{"formula": "SnSi3C4", "sg": "Amm2", "xc": "HSE06@PBE", "theoretical band gap [eV]": 1.68}
{"formula": "NaAgNb2O6", "sg": "R3", "xc": "vdW-DF2", "theoretical smallest direct gap [eV]": 2.268}
{"formula": "Ba3Al2Pb2", "sg": "Immm", "xc": "MS2", "remark": "doubtful: it includes the strain energy of another functional's geometry", "formation energy [eV/atom]": -0.50}
{"formula": "β-Sn3N4", "experiment": "Sn3N4 (γ, spinel, Fd-3m): band gap = 1.6 eV (direct, approximate)", "xc": "HSE06+D3(BJ)", "theoretical smallest direct gap [eV]": 1.373}
{"formula": "TiNbMoSi6", "sg": "P2", "case": "(001) in-plane biaxial strain of +0.75%", "xc": "PBEsol", "density of states within about 0.2 eV of the Fermi level [states/eV per atom]": 0.337, "energy relative to the unstrained cell [meV/atom]": 2.039, "mean in-plane stress, positive in tension [GPa]": 3.362}
{"formula": "MgSiAs2", "sg": "P3m1", "xc": "SCAN", "formation energy [eV/atom]": -0.21}
{"formula": "In4SbBi3", "sg": "Pmma", "case": "Pmma ordering, 50% unlike pairs", "xc": "PBE", "volume [Å³/atom]": 31.0}
{"formula": "MnZnSe2", "sg": "Cm", "xc": "LDA", "volume [Å³/atom]": 22.3}
{"formula": "Y2AlN3", "sg": "C2/m", "xc": "PBE", "volume [Å³/atom]": 13.2}
{"formula": "K2CdFeF6", "sg": "P4/mmm", "xc": "r²SCAN", "largest spin moment on one atom [μB]": 3.680}
{"formula": "MgZnZr2O6", "sg": "R3", "xc": "PBE", "remark": "doubtful", "formation energy [eV/atom]": -2.82}
{"formula": "CuBe2As2", "sg": "P-3m1", "xc": "PBE", "density of states within about 0.2 eV of the Fermi level [states/eV per atom]": 0.278}